Al3Zr (I4/mmm), antisite disorder, D023 structure, long-range order parameter 0.74, where 1 is ordered and 0 random
functional: DFT-PBEsol
d_min(Zr–Zr): 2.79 Å
shortest Zr–Al distance: 2.73 Å
d_min(Al–Al): 2.60 Å